DFT results

Crystal, Symmetry, Method, Remark, Formation energy [eV atom⁻¹]
orthorhombic ordered Ge0.25Sn0.75O2, Pmmm, PBEsol, -, -1.41
hexagonal NbReS4 (niobium rhenium sulfide), P-6m2, r2SCAN+rVV10, doubtful: it includes the strain energy of another functional's geometry, -0.86
cubic intermetallic LiAl2, Fm-3m, PET-OMAD-S (machine-learned potential), -, 0.22
monoclinic RuCoNi2Si8 (ruthenium cobalt nickel silicide), Cm, SevenNet-0 (machine-learned potential), -, -0.42